{"compound": "NaIn2GaI4", "space_group": "P2/m", "method": "evGW@r²SCAN", "calculated widest gap near the Fermi level [eV]": 2.378, "calculated gap between filled and empty levels [eV]": 2.378}
{"compound": "Cs₂Pt₃Te₄", "space_group": "Fmmm", "system": "neutral interstitial oxygen (Oᵢ), simulation box of 36 atoms", "method": "HSE06", "calculated widest gap near the Fermi level [eV]": 1.238, "calculated gap between filled and empty levels [eV]": 1.238}
{"compound": "MgBeCd₂Te₄", "space_group": "Cm", "method": "rMGGAC", "calculated widest gap near the Fermi level [eV]": 2.799, "calculated gap between filled and empty levels [eV]": 2.799}
{"compound": "UPbO4", "space_group": "Pbcm", "system": "S substituting for O (2-fold site), 6.25% S", "method": "HSE06", "calculated widest gap near the Fermi level [eV]": 2.982, "calculated gap between filled and empty levels [eV]": 2.982}
{"compound": "La₄MnOS₆", "space_group": "P6₃mc", "system": "neutral sulfur vacancy defect (Vac(S)) (3-fold site), simulation box of 24 atoms", "method": "HSE06", "remark": "not the ground state", "calculated widest gap near the Fermi level [eV]": 1.939, "calculated gap between filled and empty levels [eV]": 0.479, "net spin moment of the cell [μB]": 10, "largest spin moment on one atom [μB]": 4.474}
{"compound": "MnGeCl4", "space_group": "C2/m", "system": "neutral H interstitial, 36-atom cell", "method": "MS-PBEl", "calculated widest gap near the Fermi level [eV]": 2.469, "calculated gap between filled and empty levels [eV]": 0.000}
{"compound": "CrAuF6", "space_group": "R-3", "method": "r2SCAN", "calculated widest gap near the Fermi level [eV]": 2.301, "calculated gap between filled and empty levels [eV]": 0.675}
{"compound": "InAl4As4Sb", "space_group": "R3m", "system": "neutral As-on-Sb antisite, 40-atom cell", "method": "r2SCAN", "calculated widest gap near the Fermi level [eV]": 1.213, "calculated gap between filled and empty levels [eV]": 1.213}